DFT results

Formula, Space group, Case, Method, Net spin on the atom (in its Voronoi cell) [electrons]
diamond cubic silicon, Fd-3m, "substitutional Ta dopant, charge 0, spin 1/2, about D2d symmetry, nucleus: Ta with 4 Si at 2.51 Å, part of the defect and with the most spin", r²SCAN on HSE06 geometries, 0.658